formula; case; theory; thermochemical threshold energy at 0 K [eV]
the gas-phase dissociative ionization e⁻ + CF3CH=CHCF3 → CF3CHCCF3⁺ + H + 2 e⁻; parent molecule: (E)-1,1,1,4,4,4-hexafluoro-2-butene; r2SCAN-D4//ωB97X-D3(BJ); 14.39